Calculated properties

Task: estimate the DFT (PBEsol) result for Na2BeGeS4 [No. 82].
Answer: average volume per atom 20 Å³ per atom